Calculated properties

[ωB97M-V//r²SCAN+rVV10] amorphous SiO2 surface bearing 4.1 OH groups per nm², tetrakis(dimethylamido)hafnium adsorbed on a full inhibitor layer of tris(dimethylamino)(methyl)silane (bound by SiMe(NMe2)3 + H* → SiC5H15N2* + C2H7N; 1.4 per nm²), 1.45 nm² supercell (remark: not checked against measurements; one patch of a glass that a learned potential made; the slab has a lower form): energy change on adsorption of the intact molecule (negative if bound) = -1.05 eV
[r²SCAN+rVV10] clean (0001) facet of Ru, (1-ethyl-1,4-cyclohexadiene)(ethylbenzene)ruthenium adsorbed on a full inhibitor layer of 3-hexyne (bound by hexyne → C6H9* + ½ H2; 3.2 per nm²), 1.57 nm² supercell (remark: not checked against measurements): energy change on adsorption of the intact molecule (negative if bound) = -0.80 eV
[r²SCAN+rVV10] clean (110) facet of W, tetrakis(dimethylamido)molybdenum adsorbed, 1.13 nm² supercell (remark: a lower, reacted state exists; the adsorbed molecule has a nearly broken bond): energy change on adsorption of the intact molecule (negative if bound) = -4.86 eV
[ωB97M-V//r²SCAN+rVV10] amorphous Si3N4 film surface with NH2 and NH site densities of 4.3 and 4.3 nm⁻², respectively, benzenethiol adsorbed, 1.16 nm² supercell (remark: not checked against measurements; one patch of a glass that a learned potential made; the slab has a lower form): energy change on adsorption of the intact molecule (negative if bound) = -0.85 eV